- amorphous InGaZnO4 quenched at 270 K/ps, O atom (bonded to 1 In, 2 Ga and 1 Zn; 3.15 Å from the defect) at an O vacancy holding one H (charge +1; as H on metal; the missing O was bonded to 2 In and 2 Ga; nearest metals Ga at 1.9 Å, In at 2.2 Å, Ga at 2.6 Å, In at 2.8 Å and In at 3.5 Å): r2SCAN (remark: such values missed their lab check; a learned potential made the glass) ¹⁷O quadrupolar coupling constant C_Q -2.57 MHz, electric field gradient asymmetry parameter 0.71